Calculated properties

[DFT-r2SCAN] LiZr2S3 (P321): formation energy per atom = -1.80 eV per atom
[DFT-r2SCAN] beryllium selenate (I-4): mass per unit volume = 3.27 g/cm3, energy above the convex hull of competing phases = -63 meV/atom, cohesive energy per atom = 4.38 eV per atom